Q: What does HSE06-D3(BJ)//r²SCAN+rVV10 give for an inhibitor layer of dichlorodimethylsilane (bound by SiMe2Cl2 + H* → SiC2H6Cl* + HCl) on a-Si3N4 surface bearing 4.3 NH2 groups and 4.3 NH groups per nm² (supercell area of 1.16 nm²) (remark: r2SCAN+rVV10 missed its lab check on layers' densities and losses; one patch of a glass that a learned potential made; the slab has a lower form)?
A: The reaction energy per added molecule (from 0 to 0.9 per nm²) is -0.38 eV, the reaction energy per added molecule (from 0.9 to 1.7 per nm²) is -0.15 eV, the reaction energy per added molecule (from 1.7 to 2.6 per nm²) is 0.05 eV and the reaction energy per added molecule (from 2.6 to 3.4 per nm²) is 0.78 eV.